r²SCAN+rVV10 run on Bi1 La4 S2 Se1 [P2/m, No. 10] finished: absorption of a small sphere in water (400 to 700 nm) = 16 μm²/μm³, absorption of a small sphere in water (700 to 1350 nm) = 18 μm²/μm³
r2SCAN run on B2 Ca3 Ni7 [R3̄m, No. 166] finished: absorption of a small sphere in water (400 to 700 nm) = 23 μm²/μm³, absorption of a small sphere in water (700 to 1350 nm) = 4.8 μm²/μm³
r2SCAN run on As1 Cu4 La2 P3 [P4̄m2, No. 115] finished: absorption of a small sphere in water (400 to 700 nm) = 12 μm²/μm³, absorption of a small sphere in water (700 to 1350 nm) = 6.8 μm²/μm³
r2SCAN run on In3 Pt2 Ti2 Y1 [Amm2, No. 38] finished: absorption of a small sphere in water (400 to 700 nm) = 13 μm²/μm³, absorption of a small sphere in water (700 to 1350 nm) = 3.9 μm²/μm³
r2SCAN run on Ge1 Ni4 Ti1 [C2/m, No. 12] finished: absorption of a small sphere in water (400 to 700 nm) = 10 μm²/μm³, absorption of a small sphere in water (700 to 1350 nm) = 5.3 μm²/μm³
r²SCAN+rVV10 run on Mn2 Se1 Te2 [R3̄m, No. 166] finished: absorption of a small sphere in water (400 to 700 nm) = 22 μm²/μm³, absorption of a small sphere in water (700 to 1350 nm) = 8.6 μm²/μm³
r2SCAN run on Al2 Ir1 Pd1 [P4/mmm, No. 123] finished: absorption of a small sphere in water (400 to 700 nm) = 20 μm²/μm³, absorption of a small sphere in water (700 to 1350 nm) = 8.8 μm²/μm³
r2SCAN run on HfTa3N6 [P21/m] finished: absorption of a small sphere in water (400 to 700 nm) = 6.3 μm²/μm³, absorption of a small sphere in water (700 to 1350 nm) = 6.6 μm²/μm³
r2SCAN run on Ag1 Cu3 [R3̄m, No. 166] finished: absorption of a small sphere in water (400 to 700 nm) = 31 μm²/μm³, absorption of a small sphere in water (700 to 1350 nm) = 1.1 μm²/μm³
r2SCAN run on Ba3 Bi1 O9 Sn2 [P3̄m1, No. 164] finished: absorption of a small sphere in water (400 to 700 nm) = 4.3 μm²/μm³, absorption of a small sphere in water (700 to 1350 nm) = 5.0 μm²/μm³
r2SCAN run on Mg5In4Ga [P4/mmm] finished: absorption of a small sphere in water (400 to 700 nm) = 6.2 μm²/μm³, absorption of a small sphere in water (700 to 1350 nm) = 2.8 μm²/μm³
r2SCAN run on Pd1 Pt6 Rh1 [P4/mmm, No. 123] finished: absorption of a small sphere in water (400 to 700 nm) = 11 μm²/μm³, absorption of a small sphere in water (700 to 1350 nm) = 2.0 μm²/μm³